compound, space group, theory, remark, ΔH_mix relative to Cu8In (I4/mmm) and Au8In (I4/mmm) [meV/atom]
intermetallic Cu2Au6In, #71, PBEsol, doubtful: the cell and its end members may not have kept one structure, -17.09